Relaxed structures from a DFT study of Ti on Si's site near the interface of Si4O5N2 on Si(001)

They can include metastable forms and reference structures, such as a clean host or a free molecule. Learned potentials proposed many of the starting structures, and made any amorphous part.

A periodic cell (H6N22O54Si153Ti, charge -2), relaxed in r2SCAN:
236
Lattice="11.5491 0 0 0 11.5491 0 -0.5436 -0.5228 28.8671" pbc="T T T"
O 10.917 7.351 0.199
O 3.305 11.335 0.305
O 0.408 11.37 0.278
Si 10.313 11.45 0.489
O 5.166 6.035 0.589
Si 4.575 7.542 0.646
Si 4.946 11.269 0.636
Si 2.25 3.509 0.726
Si 9.212 3.841 0.704
Si 5.222 3.293 0.852
Si 9.465 7.472 1.037
Si 2.28 7.575 1.025
Si 1.851 11.352 1.117
O 5.581 8.099 1.797
Si 9.535 1.77 1.853
Si 5.477 5.252 2.047
Si 1.782 5.508 2.023
Si 9.541 9.614 1.963
Si 5.487 1.46 2.148
Si 1.852 1.797 2.284
Si 9.344 5.554 2.287
Si 5.538 9.677 2.287
Si 1.816 9.42 2.373
Si 7.57 1.716 3.289
Si 11.349 1.852 3.426
Si 11.395 5.565 3.438
Si 7.612 9.667 3.399
Si 3.641 5.559 3.504
Si 7.36 5.635 3.46
Si 11.335 9.463 3.512
Si 3.713 1.714 3.662
Si 3.688 9.562 3.734
Si 7.487 7.634 4.739
Si 7.576 -0.066 4.846
Si 7.477 3.656 4.752
Si 11.345 7.507 4.823
Si 11.363 11.443 4.802
Si 3.693 3.689 4.925
Si 11.366 3.705 4.867
Si 3.687 7.513 4.882
Si 3.652 11.431 5.069
Si 9.476 -0.113 6.209
Si 1.736 3.686 6.241
Si 5.631 3.681 6.234
Si 9.402 3.703 6.17
Si 1.726 7.54 6.196
Si 9.403 7.536 6.155
Si 5.624 7.566 6.203
Si 5.656 11.417 6.249
Si 1.671 11.427 6.265
Si 9.416 5.63 7.543
Si 1.707 9.471 7.548
Si 9.438 9.477 7.521
Si 1.719 1.782 7.613
Si 5.613 1.77 7.601
Si 9.447 1.794 7.572
Si 1.733 5.63 7.577
Si 5.632 5.631 7.559
Si 5.606 9.481 7.575
Si 3.669 1.753 8.928
Si 7.529 1.759 8.944
Si 3.684 5.637 8.923
Si 7.525 5.633 8.948
Si 11.348 5.629 8.93
Si 3.639 9.492 8.894
Si 7.534 9.489 8.922
Si 11.351 9.486 8.914
Si 11.356 1.779 8.959
Si -0.186 -0.157 10.319
Si 3.649 -0.166 10.297
Si 7.513 -0.16 10.326
Si -0.176 3.695 10.299
Si 3.675 3.679 10.265
Si 7.513 3.683 10.274
Si -0.181 7.584 10.278
Si 3.65 7.59 10.273
Si 7.525 7.58 10.287
Si 9.429 3.643 11.613
Si 1.765 3.654 11.638
Si 5.591 3.687 11.624
Si 9.456 7.607 11.627
Si 5.578 7.657 11.611
Si 1.75 -0.169 11.69
Si 5.557 -0.16 11.665
Si 9.445 -0.153 11.685
Si 1.738 7.556 11.654
Si 9.473 5.614 12.838
Si 5.533 5.692 12.847
Si 5.553 1.762 13.01
Si 1.746 5.586 12.961
Si 1.74 1.754 13.063
Si 9.431 1.761 13.055
Si 1.795 9.459 13.068
Si 5.607 9.523 13.109
Si 9.436 9.493 13.074
Si 7.509 5.771 14.047
Si -0.223 5.433 14.249
Si 3.688 5.674 14.309
Si -0.197 1.709 14.441
Si 7.467 1.73 14.382
Si 3.673 1.814 14.436
Si -0.158 9.411 14.389
Si 3.699 9.456 14.523
Si 7.545 9.619 14.52
Si 7.316 3.86 15.295
Si -0.138 7.36 15.522
Si 7.513 7.543 15.594
Si 3.602 3.806 15.744
Si -0.199 -0.248 15.793
Si 3.732 -0.102 15.808
Si -0.274 3.612 15.835
Si 3.723 7.475 15.871
Si 7.61 -0.021 16.046
Si 9.059 3.855 16.751
Si 5.608 4.45 16.797
Si 9.475 7.082 16.763
Si 5.767 6.793 16.948
Si 1.675 6.865 16.906
Si 1.736 0.19 16.996
H 1.704 1.687 17.03
Si 1.691 4.378 17.047
Si 5.574 -0.048 17.301
Si 9.666 -0.055 17.443
N 9.278 5.426 17.419
O 8.296 2.763 17.8
O 1.363 7.824 18.22
O 5.363 10.113 18.225
N 5.636 1.339 18.43
O 6.019 3.954 18.352
N 9.765 7.635 18.41
O 10.242 1.094 18.505
O 1.972 3.727 18.547
O 6.267 6.97 18.517
O 9.449 10.239 18.462
Si 6.88 2.602 18.599
Si 9.696 6.011 18.942
Si 1.833 -0.052 19.32
Si 9.372 8.936 19.408
O 11.122 5.448 19.474
N 3.542 -0.11 19.618
O 3.408 8.662 19.568
Si 4.418 9.937 19.555
Si 1.798 8.37 19.663
Si 4.521 1.314 19.784
N 1.034 1.492 19.932
Si 7.129 7.059 19.885
Si 10.858 1.316 20
Si 1.91 3.044 20.014
N 7.787 8.664 20.014
N 1.165 9.988 19.994
O 7.361 2.328 20.114
N 8.486 5.936 20.129
N 3.471 2.528 20.563
O 1.351 7.109 20.679
O 7.54 -0.301 20.8
O 10.091 2.508 20.798
Si 0.444 5.707 20.822
O 10.358 9.03 20.752
O 5.398 9.699 20.824
O 10.618 0.005 20.919
H 6.149 6.829 20.948
O 1.318 4.295 20.976
Si 7.005 9.742 21.067
Si -0.097 10.188 21.14
Si 7.011 1.18 21.224
N 5.336 1.138 21.345
Si 9.023 5.662 21.73
N 10.757 5.88 22.046
H 2.854 0.55 22.086
Si 3.855 1.619 22.066
Si 9.216 2.675 22.175
O 8.616 4.168 22.2
O 7.961 1.666 22.436
O 8.121 6.711 22.57
O 7.323 9.283 22.605
O 0.612 10.303 22.604
Si 7.251 7.831 23.328
O 10.187 2.405 23.417
O 5.667 7.432 23.373
O 3.947 2.057 23.637
Si 10.972 6.164 23.74
H 1.247 4.713 23.784
O 10.801 7.739 24.128
Si 1.039 10.864 24.089
N 0.892 5.495 24.32
O 3.27 8.131 24.309
O 2.519 -0.045 24.357
H 7.124 4.379 24.376
O 0.011 0.48 24.466
O 9.655 5.524 24.464
Si 4.734 7.529 24.692
Si 10.479 1.616 24.786
Si 3.588 1.058 24.916
N 7.854 7.768 24.929
N 0.904 9.495 25.091
N 7.137 4.972 25.194
Si 8.414 6.108 25.338
O 4.92 0.282 25.418
O 4.621 6.043 25.377
Si 10.927 8.793 25.362
O 9.799 9.943 25.411
O 9.197 0.926 25.504
Si 2.241 8.55 25.517
O -0.476 2.723 25.769
N 5.398 8.631 25.83
Si 1.39 5.614 25.977
Si 7.076 8.85 26.046
N 7.281 10.572 26.023
O 3.048 1.977 26.132
Si 5.753 5.164 26.183
O 1.897 7.129 26.203
Si 8.909 11.047 26.219
O 2.472 4.482 26.415
O 2.992 9.452 26.613
Si 5.938 -0.064 26.659
N 5.11 3.697 26.804
O 10.904 8.037 26.783
Si 3.417 3.306 27.035
N 0.067 5.415 27.027
N 8.917 6.207 26.954
Si 4.463 9.126 27.176
O 6.499 1.322 27.284
Ti -0.384 3.582 27.344
O 6.324 6.065 27.419
Si 10.497 6.612 27.462
O 7.477 8.408 27.562
O 9.256 -0.463 27.806
Si 6.087 2.766 27.943
N 5.115 10.555 27.888
Si 7.656 6.822 27.966
O 4.337 7.895 28.195
O 0.79 2.642 28.283
O 7.444 3.462 28.474
O 9.889 3.61 28.545
H 1.231 7.318 28.534
N 3.223 3.004 28.745

A periodic cell (H6N22O54Si153Ti), relaxed in r2SCAN:
236
Lattice="11.5491 0 0 0 11.5491 0 -0.5436 -0.5228 28.8671" pbc="T T T"
O 10.93 7.319 0.171
Si 2.067 3.863 0.324
O 0.376 11.27 0.347
O 3.255 11.28 0.375
Si 10.285 11.382 0.54
O 5.198 6.051 0.577
Si 4.583 7.546 0.645
Si 4.906 11.264 0.646
Si 9.289 3.759 0.658
Si 5.11 3.331 0.754
Si 9.477 7.428 1.008
Si 2.288 7.526 1.031
O 1.602 2.488 1.057
Si 1.809 11.177 1.198
O 5.56 8.091 1.828
Si 9.494 1.716 1.891
Si 5.463 5.238 2.021
Si 9.529 9.546 1.989
Si 5.393 1.508 2.101
Si 1.807 5.507 2.062
Si 9.372 5.497 2.239
Si 5.522 9.673 2.301
Si 1.687 1.561 2.41
Si 1.801 9.284 2.428
Si 7.494 1.7 3.28
Si 11.396 5.526 3.438
Si 7.376 5.587 3.421
Si 7.594 9.634 3.417
Si 11.233 1.77 3.547
Si 3.66 5.567 3.518
Si 11.31 9.403 3.546
Si 3.643 1.738 3.648
Si 3.679 9.547 3.757
Si 7.468 3.635 4.746
Si 7.475 7.588 4.72
Si 7.531 -0.084 4.842
Si 11.331 7.452 4.841
Si 3.678 3.695 4.93
Si 11.346 3.682 4.891
Si 3.695 7.503 4.902
Si 11.306 11.366 4.867
Si 3.611 11.44 5.056
Si 5.621 3.662 6.232
Si 9.383 3.689 6.186
Si 1.721 7.514 6.201
Si 5.629 7.538 6.212
Si 9.38 7.504 6.158
Si 5.618 11.402 6.244
Si 9.415 11.403 6.239
Si 1.724 3.673 6.252
Si 1.647 11.411 6.279
Si 9.405 9.444 7.542
Si 1.709 1.767 7.623
Si 5.607 1.752 7.604
Si 9.434 1.775 7.586
Si 1.727 5.614 7.596
Si 5.632 5.61 7.575
Si 9.39 5.611 7.566
Si 1.694 9.452 7.554
Si 5.596 9.462 7.576
Si 3.664 1.74 8.931
Si 3.68 5.62 8.932
Si 11.335 5.621 8.939
Si 3.63 9.476 8.891
Si 7.511 9.468 8.939
Si 11.337 9.472 8.914
Si 7.518 1.745 8.954
Si 11.349 1.768 8.967
Si 7.512 5.617 8.974
Si -0.186 -0.172 10.318
Si 3.648 -0.18 10.292
Si 7.512 -0.172 10.332
Si -0.186 3.685 10.302
Si 3.673 3.663 10.27
Si 7.509 3.666 10.286
Si -0.188 7.577 10.284
Si 3.647 7.582 10.272
Si 7.512 7.567 10.305
Si 1.761 3.649 11.641
Si 9.426 3.634 11.622
Si 5.588 3.673 11.634
Si 5.568 7.65 11.627
Si 9.452 7.6 11.64
Si 1.754 -0.179 11.693
Si 5.555 -0.17 11.669
Si 9.447 -0.163 11.689
Si 1.734 7.552 11.667
Si 9.472 5.604 12.844
Si 5.53 5.681 12.851
Si 5.561 1.75 13.019
Si 1.75 5.577 12.966
Si 1.743 1.748 13.063
Si 9.439 1.754 13.058
Si 1.796 9.458 13.088
Si 5.61 9.518 13.12
Si 9.444 9.49 13.083
Si 7.509 5.769 14.043
Si -0.22 5.429 14.245
Si 3.692 5.66 14.309
Si -0.188 1.705 14.439
Si 7.478 1.719 14.383
Si 3.676 1.806 14.435
Si -0.158 9.421 14.409
Si 3.709 9.455 14.53
Si 7.554 9.623 14.521
Si 7.329 3.854 15.285
Si -0.126 7.355 15.518
Si 7.526 7.544 15.588
Si 3.617 3.797 15.749
Si -0.181 -0.23 15.818
Si 3.749 -0.102 15.814
Si -0.262 3.608 15.831
Si 3.739 7.465 15.863
Si 7.634 -0.013 16.06
Si 9.073 3.853 16.74
Si 5.628 4.443 16.802
Si 9.486 7.074 16.761
Si 5.78 6.796 16.949
Si 1.692 6.86 16.901
Si 1.761 0.203 17.006
H 1.743 1.701 16.998
Si 1.706 4.362 17.056
Si 5.597 -0.039 17.307
N 9.283 5.421 17.406
Si 9.692 -0.027 17.494
O 8.317 2.751 17.772
O 1.396 7.827 18.199
O 5.384 10.113 18.207
O 6.058 3.958 18.348
N 5.669 1.349 18.423
N 9.775 7.628 18.395
O 1.984 3.713 18.547
O 6.276 6.983 18.508
O 9.485 10.23 18.454
O 10.24 1.11 18.578
Si 6.918 2.603 18.605
Si 9.699 6.005 18.938
Si 1.862 -0.043 19.329
Si 9.396 8.928 19.404
O 11.13 5.439 19.451
Si 4.447 9.943 19.548
N 3.575 -0.101 19.605
Si 1.831 8.371 19.647
O 3.441 8.664 19.553
Si 4.556 1.324 19.781
Si 7.136 7.073 19.883
N 1.06 1.487 19.952
Si 1.931 3.043 20.026
N 7.808 8.674 20.005
N 1.193 9.985 19.961
Si 10.887 1.308 20.075
O 7.426 2.338 20.11
N 8.484 5.937 20.118
N 3.499 2.533 20.558
O 1.372 7.108 20.649
O 10.396 9 20.731
O 7.586 -0.28 20.79
Si 0.452 5.715 20.8
O 5.433 9.722 20.811
O 10.176 2.482 20.95
H 6.149 6.849 20.939
O 10.658 -0.029 20.953
O 1.329 4.304 20.967
Si 7.04 9.767 21.058
Si -0.056 10.151 21.129
Si 7.071 1.202 21.232
N 5.389 1.165 21.33
Si 9.022 5.676 21.723
N 10.756 5.919 22.01
H 2.922 0.535 22.074
Si 3.903 1.622 22.057
O 8.632 4.185 22.213
Si 9.259 2.703 22.296
O 8.007 1.671 22.466
O 8.121 6.734 22.558
O 7.362 9.316 22.594
O 0.696 10.218 22.57
Si 7.266 7.869 23.318
O 5.675 7.498 23.362
O 3.991 2.057 23.625
O 10.137 2.557 23.638
H 1.309 4.848 23.672
Si 10.974 6.236 23.693
Si 1.043 10.857 24.041
O 10.787 7.807 24.095
N 0.904 5.577 24.246
O 2.5 -0.016 24.34
O -0.058 0.445 24.274
H 7.142 4.423 24.325
O 3.273 8.181 24.313
O 9.682 5.579 24.445
Si 4.741 7.581 24.68
Si 3.6 1.056 24.887
Si 10.576 1.617 24.876
N 7.864 7.805 24.923
N 7.155 5.016 25.143
N 0.901 9.533 25.103
O 4.634 6.086 25.348
Si 8.428 6.145 25.307
O 4.909 0.262 25.419
Si 10.922 8.831 25.355
O 9.794 9.976 25.446
Si 2.239 8.585 25.52
O 9.298 0.973 25.652
N 5.407 8.664 25.84
O -0.117 2.499 25.92
Si 1.395 5.657 25.893
Si 7.089 8.883 26.048
N 7.289 10.608 26.047
O 3.075 1.999 26.088
Si 5.777 5.205 26.131
O 1.898 7.157 26.199
Si 8.92 -0.476 26.276
O 2.478 4.508 26.271
O 2.988 9.468 26.633
Si 5.925 -0.051 26.667
N 5.146 3.729 26.739
O 10.904 8.05 26.767
Si 3.449 3.365 26.911
N 0.051 5.424 26.932
N 8.917 6.212 26.934
Si 4.463 9.142 27.181
O 6.47 1.34 27.291
Ti -0.224 3.608 27.352
O 6.329 6.077 27.396
Si 10.494 6.622 27.423
O 7.488 8.421 27.563
O 9.225 -0.505 27.874
Si 6.091 2.803 27.915
Si 7.659 6.831 27.941
N 5.092 10.576 27.909
O 4.345 7.917 28.213
O 7.491 3.424 28.47
O 10.047 3.36 28.548
H 1.216 7.259 28.548
N 3.148 3.127 28.601

A periodic cell (H6N22O54Si153Ti, charge -1, net moment 1 μB), relaxed in r2SCAN:
236
Lattice="11.5491 0 0 0 11.5491 0 -0.5436 -0.5228 28.8671" pbc="T T T"
O 10.918 7.35 0.199
O 3.304 11.337 0.317
O 0.4 11.376 0.299
Si 10.304 11.45 0.488
O 5.165 6.036 0.593
Si 4.576 7.544 0.649
Si 4.947 11.268 0.634
Si 2.245 3.507 0.721
Si 9.214 3.846 0.702
Si 5.22 3.295 0.848
Si 9.466 7.471 1.03
Si 2.278 7.576 1.021
Si 1.849 11.354 1.124
O 5.573 8.095 1.813
Si 9.534 1.775 1.857
Si 5.475 5.253 2.048
Si 1.782 5.51 2.022
Si 9.54 9.61 1.962
Si 5.485 1.462 2.15
Si 1.854 1.798 2.29
Si 9.343 5.558 2.289
Si 5.533 9.677 2.289
Si 1.814 9.418 2.373
Si 7.568 1.716 3.296
Si 11.348 1.856 3.431
Si 11.396 5.564 3.439
Si 7.609 9.669 3.4
Si 3.639 5.559 3.506
Si 7.359 5.635 3.463
Si 11.333 9.463 3.511
Si 3.713 1.714 3.668
Si 3.684 9.564 3.737
Si 7.483 7.635 4.736
Si 7.572 -0.067 4.848
Si 7.48 3.658 4.753
Si 11.346 7.507 4.819
Si 11.36 11.444 4.799
Si 3.694 3.69 4.927
Si 11.368 3.707 4.87
Si 3.688 7.514 4.879
Si 3.648 11.431 5.072
Si 9.402 7.538 6.149
Si 9.474 -0.11 6.208
Si 1.738 3.686 6.243
Si 5.633 3.679 6.234
Si 9.403 3.704 6.172
Si 1.726 7.54 6.193
Si 5.623 7.566 6.202
Si 5.653 11.417 6.25
Si 1.666 11.431 6.264
Si 9.414 5.632 7.545
Si 1.704 9.473 7.546
Si 9.438 9.479 7.521
Si 1.718 1.783 7.616
Si 5.614 1.769 7.603
Si 9.447 1.795 7.575
Si 1.735 5.632 7.579
Si 5.636 5.632 7.561
Si 5.605 9.48 7.576
Si 3.669 1.754 8.929
Si 7.529 1.76 8.946
Si 3.686 5.637 8.921
Si 11.347 5.632 8.93
Si 3.637 9.495 8.89
Si 7.533 9.488 8.921
Si 11.351 9.486 8.913
Si 11.357 1.78 8.961
Si 7.526 5.634 8.951
Si -0.184 -0.158 10.317
Si 3.649 -0.165 10.294
Si 7.515 -0.16 10.325
Si -0.179 3.697 10.298
Si 3.675 3.68 10.264
Si 7.514 3.684 10.275
Si -0.181 7.586 10.277
Si 3.651 7.593 10.267
Si 7.526 7.581 10.287
Si 9.429 3.645 11.615
Si 1.764 3.657 11.638
Si 5.591 3.688 11.625
Si 9.456 7.606 11.629
Si 5.577 7.659 11.611
Si 1.752 -0.169 11.69
Si 5.557 -0.16 11.664
Si 9.447 -0.154 11.684
Si 1.739 7.557 11.656
Si 9.473 5.613 12.84
Si 5.532 5.694 12.846
Si 5.555 1.762 13.011
Si 1.747 5.586 12.963
Si 1.739 1.756 13.061
Si 9.433 1.762 13.054
Si 1.796 9.46 13.072
Si 5.608 9.523 13.11
Si 9.438 9.494 13.073
Si 7.509 5.773 14.044
Si -0.224 5.432 14.247
Si 3.688 5.673 14.306
Si -0.196 1.707 14.438
Si 7.47 1.729 14.38
Si 3.671 1.813 14.432
Si -0.158 9.412 14.389
Si 3.703 9.457 14.523
Si 7.546 9.621 14.516
Si 7.319 3.86 15.29
Si -0.136 7.359 15.52
Si 7.517 7.546 15.593
Si 3.603 3.806 15.741
Si -0.195 -0.247 15.793
Si 3.732 -0.102 15.807
Si -0.275 3.609 15.834
Si 3.726 7.473 15.869
Si 7.61 -0.018 16.047
Si 9.058 3.854 16.751
Si 5.609 4.449 16.794
Si 9.477 7.079 16.766
Si 5.769 6.796 16.949
Si 1.677 6.867 16.908
Si 1.738 0.188 16.998
H 1.712 1.686 17.016
Si 1.693 4.372 17.05
Si 5.572 -0.046 17.304
Si 9.668 -0.057 17.447
N 9.28 5.424 17.416
O 8.293 2.758 17.79
O 1.365 7.823 18.218
O 5.361 10.11 18.217
O 6.023 3.955 18.346
N 5.634 1.341 18.426
N 9.767 7.634 18.407
O 10.244 1.093 18.501
O 1.975 3.722 18.545
O 6.27 6.968 18.513
O 9.448 10.233 18.453
Si 6.881 2.6 18.598
Si 9.697 6.009 18.944
Si 1.834 -0.052 19.324
Si 9.372 8.934 19.408
O 11.125 5.447 19.469
N 3.545 -0.111 19.612
O 3.409 8.661 19.56
Si 4.419 9.936 19.552
Si 1.799 8.369 19.664
Si 4.521 1.315 19.785
N 1.035 1.491 19.929
Si 7.129 7.058 19.886
Si 10.858 1.316 20.001
Si 1.911 3.042 20.017
N 7.787 8.662 20.012
N 1.166 9.987 19.992
O 7.365 2.326 20.11
N 8.487 5.935 20.127
N 3.472 2.527 20.562
O 1.352 7.108 20.675
O 10.36 9.028 20.748
O 7.541 -0.302 20.793
O 10.092 2.507 20.798
Si 0.444 5.707 20.821
O 5.4 9.698 20.819
O 10.618 0.002 20.915
H 6.145 6.826 20.945
O 1.318 4.295 20.972
Si 7.006 9.742 21.066
Si -0.096 10.186 21.14
Si 7.014 1.179 21.222
N 5.339 1.139 21.342
Si 9.022 5.661 21.73
N 10.757 5.88 22.044
H 2.859 0.548 22.085
Si 3.859 1.618 22.068
Si 9.217 2.675 22.175
O 8.615 4.168 22.197
O 7.964 1.664 22.434
O 8.119 6.712 22.567
O 7.324 9.283 22.603
O 0.614 10.301 22.603
Si 7.251 7.832 23.327
O 10.186 2.409 23.42
O 5.667 7.434 23.374
O 3.949 2.056 23.639
Si 10.972 6.165 23.738
H 1.246 4.712 23.783
O 10.801 7.739 24.128
Si 1.039 10.863 24.088
N 0.891 5.494 24.319
O 3.269 8.133 24.313
O 2.518 -0.046 24.358
H 7.12 4.381 24.375
O 0.009 0.478 24.462
O 9.655 5.524 24.463
Si 4.733 7.53 24.692
Si 10.48 1.616 24.785
Si 3.587 1.056 24.916
N 7.855 7.768 24.929
N 0.903 9.496 25.093
N 7.136 4.971 25.195
Si 8.413 6.108 25.335
O 4.919 0.283 25.422
O 4.619 6.044 25.379
Si 10.927 8.793 25.362
O 9.798 9.943 25.416
O 9.2 0.929 25.51
Si 2.239 8.55 25.519
O -0.471 2.722 25.77
N 5.398 8.631 25.833
Si 1.39 5.614 25.975
Si 7.077 8.85 26.046
N 7.281 10.572 26.026
O 3.048 1.975 26.135
Si 5.752 5.166 26.182
O 1.895 7.128 26.205
Si 8.909 11.048 26.219
O 2.469 4.481 26.419
O 2.99 9.448 26.621
Si 5.939 -0.063 26.659
N 5.108 3.698 26.807
O 10.904 8.036 26.785
Si 3.415 3.305 27.033
N 0.067 5.412 27.028
N 8.917 6.204 26.954
Si 4.464 9.126 27.176
O 6.499 1.322 27.291
Ti -0.385 3.581 27.34
O 6.321 6.062 27.423
Si 10.496 6.61 27.46
O 7.477 8.407 27.563
O 9.253 -0.461 27.809
Si 6.086 2.767 27.94
N 5.114 10.557 27.891
Si 7.654 6.82 27.961
O 4.344 7.901 28.206
O 0.78 2.632 28.288
O 7.439 3.463 28.487
O 9.889 3.615 28.547
H 1.23 7.315 28.531
N 3.219 3.004 28.748

A periodic cell (H6N22O54Si153Ti), relaxed in r2SCAN:
236
Lattice="11.5491 0 0 0 11.5491 0 -0.5436 -0.5228 28.8671" pbc="T T T"
O 10.847 7.125 0.292
O 0.462 11.364 0.338
O 3.362 11.336 0.375
Si 10.37 11.474 0.535
O 5.089 6.026 0.606
Si 4.526 7.551 0.632
Si 9.395 3.941 0.653
Si 5.009 11.278 0.662
Si 2.306 3.44 0.819
Si 5.332 3.265 0.925
Si 2.24 7.547 1.065
Si 9.422 7.474 1.111
Si 1.905 11.329 1.172
Si 9.683 1.848 1.845
O 5.56 8.085 1.781
Si 9.594 9.625 1.992
Si 5.467 5.273 2.061
Si 1.819 5.476 2.084
Si 5.593 1.44 2.216
Si 5.57 9.656 2.291
Si 1.925 1.75 2.378
Si 9.321 5.552 2.363
Si 1.851 9.396 2.421
Si 7.684 1.732 3.309
Si 7.643 9.651 3.413
Si 11.418 1.855 3.492
Si 7.34 5.62 3.508
Si 11.41 5.552 3.471
Si 3.666 5.555 3.558
Si 11.37 9.46 3.551
Si 3.803 1.695 3.72
Si 3.734 9.551 3.763
Si 7.635 -0.071 4.849
Si 7.509 3.647 4.786
Si 11.38 7.497 4.843
Si 7.51 7.627 4.76
Si 11.395 11.437 4.835
Si 11.401 3.71 4.914
Si 3.728 7.509 4.914
Si 3.736 3.679 4.965
Si 3.7 11.411 5.108
Si 9.431 3.699 6.202
Si 1.758 7.534 6.215
Si 9.431 7.528 6.167
Si 5.658 7.562 6.235
Si 9.51 11.425 6.237
Si 1.774 3.683 6.274
Si 5.668 3.661 6.271
Si 1.707 11.426 6.285
Si 5.711 11.411 6.264
Si 9.467 9.465 7.546
Si 1.744 1.775 7.637
Si 5.643 1.752 7.63
Si 9.468 1.785 7.597
Si 1.768 5.63 7.606
Si 5.672 5.625 7.588
Si 9.439 5.628 7.571
Si 1.73 9.469 7.565
Si 5.644 9.478 7.599
Si 3.692 1.744 8.946
Si 3.717 5.632 8.941
Si 11.374 5.629 8.949
Si 3.665 9.495 8.898
Si 7.563 9.478 8.944
Si 11.378 9.478 8.931
Si 7.554 1.749 8.969
Si -0.169 1.773 8.976
Si 7.555 5.628 8.977
Si -0.166 -0.165 10.329
Si 3.663 -0.172 10.305
Si 7.537 -0.168 10.341
Si -0.164 3.69 10.308
Si 3.695 3.672 10.274
Si 7.535 3.675 10.288
Si -0.16 7.581 10.295
Si 3.674 7.594 10.274
Si 7.548 7.575 10.308
Si 9.445 3.637 11.625
Si 1.779 3.65 11.646
Si 5.609 3.679 11.632
Si 9.476 7.603 11.65
Si 5.595 7.658 11.624
Si 1.767 -0.173 11.702
Si 5.572 -0.167 11.668
Si 9.465 -0.159 11.698
Si 1.759 7.554 11.67
Si 9.481 5.604 12.847
Si 5.542 5.686 12.845
Si 5.567 1.754 13.011
Si 1.757 5.578 12.967
Si 1.746 1.751 13.071
Si 9.443 1.758 13.063
Si 1.804 9.459 13.086
Si 5.618 9.523 13.116
Si 9.451 9.493 13.088
Si 7.514 5.768 14.042
Si -0.217 5.422 14.246
Si 3.7 5.659 14.298
Si -0.191 1.702 14.445
Si 7.474 1.719 14.379
Si 3.684 1.807 14.43
Si -0.15 9.414 14.404
Si 3.713 9.457 14.524
Si 7.551 9.631 14.518
Si 7.312 3.85 15.279
Si -0.139 7.351 15.513
Si 7.509 7.551 15.576
Si 3.612 3.797 15.738
Si -0.194 -0.244 15.811
Si 3.742 -0.102 15.807
Si -0.277 3.603 15.838
Si 3.726 7.464 15.847
Si 7.607 -0.009 16.06
Si 9.046 3.849 16.74
Si 9.462 7.082 16.748
Si 5.613 4.447 16.798
Si 1.681 6.846 16.881
Si 5.756 6.801 16.93
Si 1.749 0.218 16.983
H 1.73 1.715 16.961
Si 1.699 4.355 17.045
Si 5.566 -0.037 17.323
N 9.241 5.429 17.379
Si 9.658 -0.044 17.468
O 8.285 2.759 17.784
O 1.375 7.807 18.178
O 5.346 10.119 18.227
O 6.028 3.962 18.348
N 5.62 1.353 18.436
N 9.722 7.632 18.39
O 9.407 10.233 18.444
O 10.222 1.101 18.53
O 1.992 3.711 18.535
O 6.221 7.008 18.494
Si 6.879 2.601 18.609
Si 9.638 6.004 18.916
Si 1.828 -0.032 19.3
O 11.075 5.428 19.405
Si 9.339 8.931 19.4
N 3.531 -0.099 19.625
Si 1.781 8.373 19.622
O 3.392 8.667 19.559
Si 4.402 9.944 19.564
Si 4.508 1.329 19.802
N 1.024 1.498 19.925
Si 7.074 7.07 19.872
N 1.133 9.991 19.887
Si 10.849 1.319 20.032
Si 1.898 3.052 20.019
N 7.762 8.659 20.025
O 7.377 2.31 20.112
N 8.406 5.915 20.078
N 3.461 2.547 20.581
O 1.303 7.114 20.631
O 10.357 9.021 20.708
O 7.527 -0.312 20.823
Si 0.386 5.712 20.758
O 5.378 9.701 20.831
O 10.614 -0.01 20.921
O 10.102 2.496 20.868
O 1.272 4.315 20.932
H 6.084 6.838 20.924
Si 6.985 9.734 21.092
Si -0.089 10.172 21.078
Si 7.014 1.176 21.238
N 5.335 1.159 21.35
Si 8.939 5.655 21.679
N 10.667 5.932 21.937
H 2.848 0.591 22.101
Si 3.863 1.645 22.093
Si 9.198 2.691 22.226
O 8.567 4.172 22.187
O 7.959 1.657 22.454
O 8.055 6.703 22.541
O 0.747 10.274 22.472
O 7.285 9.268 22.63
O 5.656 7.402 23.445
Si 7.234 7.82 23.363
O 10.109 2.515 23.529
Si 10.806 6.484 23.552
O 10.504 8.105 23.649
O 3.995 2.035 23.681
H 1.608 6.126 23.947
Si 1.081 10.872 23.958
O -0.056 0.42 24.207
O 2.532 -0.037 24.339
H 7.01 4.515 24.344
O 9.661 5.725 24.446
N 0.694 6.101 24.375
O 3.267 8.107 24.381
Si 10.558 1.599 24.768
Si 4.731 7.505 24.769
Si 3.674 0.978 24.92
N 7.859 7.776 24.969
N 0.901 9.507 24.96
Si 10.87 8.857 25.057
N 7.119 4.998 25.226
O 5.019 0.182 25.356
Si 8.409 6.127 25.392
O 4.588 6.019 25.452
Si 2.255 8.674 25.544
O 9.831 9.976 25.507
O 9.319 0.968 25.611
O -0.115 2.554 25.704
N 5.413 8.628 25.886
Si 0.572 6.55 26.033
Si 7.099 8.86 26.082
N 7.338 10.578 26.07
Si 5.744 5.167 26.247
O 10.944 7.692 26.17
Si 8.954 -0.463 26.287
O 3.234 1.761 26.264
O 1.922 7.337 26.415
O 2.368 4.103 26.619
O 3.038 9.646 26.556
Si 5.984 -0.068 26.66
Ti 0.649 3.583 26.941
N 5.165 3.671 26.889
N 8.821 6.078 27.042
N 0.034 5.357 27.062
Si 3.535 3.119 27.15
Si 4.454 9.187 27.185
O 6.53 1.319 27.289
O 6.252 6.09 27.5
O 7.507 8.402 27.594
O 9.275 -0.445 27.881
Si 10.165 5.546 27.923
N 5.155 10.583 27.916
Si 6.195 2.756 27.986
Si 7.611 6.825 28.02
O 4.232 7.975 28.219
O 0.71 2.639 28.466
O 7.598 3.403 28.454
O 10.02 4.017 28.533
H 1.058 7.294 28.639
N 3.298 2.832 28.861
